| formula | space group | method | result |
|---|---|---|---|
| Nb₅Au₂ | I4/mmm | r2SCAN meta-GGA | mean Nb Bader volume 17.1 Å^3; mean Au Bader volume 19.8 Å^3 |
| ZnMn₄N₃ | P6₃/mmc | r2SCAN meta-GGA | mean Zn Bader volume 16.7 Å^3; mean Mn Bader volume 9.3 Å^3; mean N Bader volume 10.3 Å^3 |
| FeNi6Pt2 | C2/m | r2SCAN meta-GGA | mean Fe Bader volume 10.3 Å^3; mean Ni Bader volume 10.7 Å^3; mean Pt Bader volume 16.1 Å^3 |
| SrPtSi₂ | Cmcm | r2SCAN meta-GGA | mean Sr Bader volume 17.6 Å^3; mean Pt Bader volume 25.8 Å^3; mean Si Bader volume 18.3 Å^3 |
| Hg | Cmmm | r2SCAN meta-GGA | mean Hg Bader volume 26.4 Å^3 |
| TbNiGe | Pnma | r2SCAN meta-GGA | mean Tb Bader volume 16.5 Å^3; mean Ni Bader volume 16.1 Å^3; mean Ge Bader volume 20.5 Å^3 |
| C16H12BrNO3 | P21 | r2SCAN+rVV10 | mean C Bader volume 10.0 Å^3; mean H Bader volume 5.9 Å^3; mean O Bader volume 17.1 Å^3; mean N Bader volume 13.4 Å^3; mean Br Bader volume 36.5 Å^3 |
| Fr₂PdTe₂ | Immm | r2SCAN+rVV10 | mean Fr Bader volume 43.1 Å^3; mean Pd Bader volume 25.2 Å^3; mean Te Bader volume 42.3 Å^3 |
| Y₃Rh₂Ga₉ | Immm | r2SCAN meta-GGA | mean Y Bader volume 15.5 Å^3; mean Rh Bader volume 19.9 Å^3; mean Ga Bader volume 17.8 Å^3 |
| CsTlAgCl₄ | Cmcm | r2SCAN+rVV10 | mean Cs Bader volume 35.9 Å^3; mean Tl Bader volume 33.5 Å^3; mean Ag Bader volume 15.4 Å^3; mean Cl Bader volume 29.7 Å^3 |
| C₁₂H₁₄N₆Ni | P1̄ | r2SCAN+rVV10 | mean Ni Bader volume 11.6 Å^3; mean C Bader volume 10.3 Å^3; mean N Bader volume 18.9 Å^3; mean H Bader volume 5.0 Å^3 |
| Ca3Pd7Ge4 | C2/m | r2SCAN meta-GGA | mean Ca Bader volume 12.8 Å^3; mean Pd Bader volume 20.2 Å^3; mean Ge Bader volume 17.8 Å^3 |
| CuSbS2 | Pnma | r2SCAN+rVV10 | mean Cu Bader volume 13.3 Å^3; mean Sb Bader volume 23.0 Å^3; mean S Bader volume 26.3 Å^3 |
| Sr₈PdAg₂ | C2/m | r2SCAN meta-GGA | mean Sr Bader volume 35.4 Å^3; mean Pd Bader volume 64.4 Å^3; mean Ag Bader volume 66.4 Å^3 |
| Hf₃Co₂Ir | P4/mmm | r2SCAN meta-GGA | mean Hf Bader volume 13.6 Å^3; mean Co Bader volume 17.7 Å^3; mean Ir Bader volume 22.7 Å^3 |
| Ca₄IrIn | C2/c | r2SCAN meta-GGA | mean Ca Bader volume 17.8 Å^3; mean Ir Bader volume 38.1 Å^3; mean In Bader volume 67.6 Å^3 |
| Th2Rh6B | Fm-3m | r2SCAN meta-GGA | mean Th Bader volume 18.4 Å^3; mean Rh Bader volume 17.0 Å^3; mean B Bader volume 6.5 Å^3 |
| Y₂Ni₂Cu₃ | C2/m | r2SCAN meta-GGA | mean Y Bader volume 15.2 Å^3; mean Ni Bader volume 16.2 Å^3; mean Cu Bader volume 16.5 Å^3 |
| Mg₂ScCr₃Se₈ | R3̄m | r2SCAN meta-GGA | mean Mg Bader volume 6.9 Å^3; mean Sc Bader volume 10.5 Å^3; mean Cr Bader volume 11.0 Å^3; mean Se Bader volume 32.6 Å^3 |
| ZrTiGe₂Sb₂ | P4mm | r2SCAN meta-GGA | mean Zr Bader volume 14.8 Å^3; mean Ti Bader volume 11.1 Å^3; mean Ge Bader volume 19.9 Å^3; mean Sb Bader volume 27.1 Å^3 |
| VCo2Al3 | P4/mmm | r2SCAN meta-GGA | mean V Bader volume 14.3 Å^3; mean Co Bader volume 18.7 Å^3; mean Al Bader volume 7.8 Å^3 |
| BaCaPd | Pmma | r2SCAN+rVV10 | mean Ba Bader volume 47.5 Å^3; mean Ca Bader volume 16.7 Å^3; mean Pd Bader volume 33.5 Å^3 |
| LaNi₂P₄ | I4/mmm | r2SCAN meta-GGA | mean La Bader volume 21.6 Å^3; mean Ni Bader volume 12.8 Å^3; mean P Bader volume 17.3 Å^3 |
| KAu(NO₃)₄ | P2₁/c | r2SCAN meta-GGA | mean K Bader volume 20.6 Å^3; mean Au Bader volume 17.6 Å^3; mean N Bader volume 5.9 Å^3; mean O Bader volume 15.6 Å^3 |
| NaMnInF6 | P42nm | r2SCAN+U | mean Na Bader volume 7.9 Å^3; mean Mn Bader volume 10.2 Å^3; mean In Bader volume 11.3 Å^3; mean F Bader volume 15.8 Å^3 |
| SrRh₂As₂ | P2₁/c | r2SCAN meta-GGA | mean Sr Bader volume 19.1 Å^3; mean Rh Bader volume 19.0 Å^3; mean As Bader volume 21.9 Å^3 |
| SbO(PO₄) | Fddd | r2SCAN meta-GGA | mean Sb Bader volume 8.7 Å^3; mean P Bader volume 2.7 Å^3; mean O Bader volume 14.6 Å^3 |
| LaCeZn₂As₂O₂ | P4mm | r2SCAN meta-GGA | mean La Bader volume 19.7 Å^3; mean Ce Bader volume 19.1 Å^3; mean Zn Bader volume 14.2 Å^3; mean As Bader volume 28.1 Å^3; mean O Bader volume 13.1 Å^3 |
| SrAgPuS₃ | Cmcm | r2SCAN meta-GGA | mean Ag Bader volume 18.9 Å^3; mean Sr Bader volume 19.5 Å^3; mean Pu Bader volume 20.1 Å^3; mean S Bader volume 28.3 Å^3 |
| Pd₄Pt₄Sn | I4/mmm | r2SCAN meta-GGA | mean Pd Bader volume 14.7 Å^3; mean Pt Bader volume 16.7 Å^3; mean Sn Bader volume 14.0 Å^3 |
| Zr₇Ta | Fm3̄m | r2SCAN meta-GGA | mean Zr Bader volume 21.0 Å^3; mean Ta Bader volume 32.3 Å^3 |
| Ca₅In₂Ge | I4/mcm | r2SCAN meta-GGA | mean Ca Bader volume 17.7 Å^3; mean In Bader volume 49.5 Å^3; mean Ge Bader volume 60.7 Å^3 |